Crystal, Symmetry, Functional, Formation energy [eV per atom]
bismuth germanate (Bi4Ge3O12), I-43d, r²SCAN, -1.57